First-principles data

Formula, Space group, Functional, Remark, Net magnetic moment [μB/atom]
Ga4As2S3, "Cmc2_1, orthorhombic", r²SCAN+rVV10, -, 0.00
Sc4Mo12N21, "P-62m, hexagonal", DFT (r2SCAN), -, 0.00
Fe2Sb, "R-3m, rhombohedral", DFT (r2SCAN), the magnetic order is undecided, 1.79
TaAsO5, Ama2, DFT (r2SCAN), -, 0.00
Cu3TaTeSeS2, "Cm, monoclinic", HSEsol, -, 0.00
Ru2Si, "P-62m, hexagonal", DFT (r2SCAN), the magnetic order is undecided, 0.05
cubic Y2O3, Ia-3, hybrid DFT (HSE06), -, 0.00
dimolybdenum trioxide (Mo2O3), "R-3c, rhombohedral", r²SCAN+U, -, 0.00
Pt3Cu4, "R-3m, rhombohedral", DFT (r2SCAN), -, 0.00
MgZnAl4O8, Pmma, DFT (r2SCAN), -, 0.00
Al(SO4)F, "P-1, triclinic", DFT (r2SCAN), -, 0.00
BiHf17Sn6O48, "C2, monoclinic", DFT (r2SCAN), -, 0.00